Crystal	Space group	System	Theory	Remark	Result
ordered Ba0.375Sr0.625Si2	Pm	-	r²SCAN	doubtful	static dielectric constant ε0 18.6
ordered HgGe0.5Si0.5As2	I-4	uniaxially strained by +1% along [001]	r²SCAN	-	V/N 24.8 Å³ per atom